DFT results

Within DFT-LDA, Ge4Ni2PdPt (Pm) (+2% (001) biaxial strain) is found to have a density of states within about 0.2 eV of the Fermi level of 0.278 states/eV per atom.
CIn2KP (P4mm) was studied in DFT (r2SCAN) (remark: doubtful), where its density of states within about 0.2 eV of the Fermi level equals 0.111 states/eV per atom.